DFT results

* BaMg<sub>4</sub>SiAs<sub>2</sub> [#194]: r2SCAN+rVV10 volume 24.6 Å³ per atom
* Ca<sub>2</sub>GeICl<sub>4</sub> [#164]: r2SCAN+rVV10 volume 29.2 Å³ per atom